Calculated properties

Rh<sub>3</sub>MnTi<sub>4</sub> [P4/mmm, tetragonal], (110) facet, 8.4 Å film | r²SCAN | surface energy σ 2.21 J/m^2
TaTi [P4/nmm, tetragonal], (001) facet, 6.4 Å film | vdW-DF3-opt1 | surface energy σ 1.72 J/m^2